DFT results

## lacunar spinel GaV₄Se₈ [F4̄3m]
r²SCAN results
density: 5.67 g/cm^3
E_hull (compound itself excluded from the hull): 2 meV/atom
cohesive energy: 4.13 eV per atom
N(E_F): 0.06 per eV per atom

## Ti3N [P6322]
r²SCAN results
density: 4.75 g/cm^3
E_hull (compound itself excluded from the hull): 14 meV/atom
cohesive energy: 5.79 eV per atom
N(E_F): 0.35 per eV per atom

## ScNiB2 [Cmcm]
r²SCAN results
density: 5.15 g/cm^3
E_hull (compound itself excluded from the hull): 24 meV/atom
cohesive energy: 5.97 eV per atom
N(E_F): 0.39 per eV per atom

## GaSe₂ [P1̄]
r2SCAN+rVV10 results
density: 4.92 g/cm^3
E_hull (compound itself excluded from the hull): 89 meV/atom
cohesive energy: 3.30 eV per atom

## Cs₂AgVS₄ [Fddd]
r2SCAN+rVV10 results
density: 3.85 g/cm^3
E_hull (compound itself excluded from the hull): 16 meV/atom
cohesive energy: 3.89 eV per atom

## SnSb₆ [R3̄m]
r2SCAN+rVV10 results
density: 7.00 g/cm^3
E_hull (compound itself excluded from the hull): 49 meV/atom
cohesive energy: 2.85 eV per atom
N(E_F): 0.54 per eV per atom

## MoCoSi [Ama2]
r²SCAN results
density: 8.44 g/cm^3
cohesive energy: 5.46 eV per atom
N(E_F): 0.255 per eV per atom

## CsTlGa₂S₄ [C2/c]
r²SCAN results
density: 4.53 g/cm^3
E_hull (compound itself excluded from the hull): -3 meV/atom
cohesive energy: 3.56 eV per atom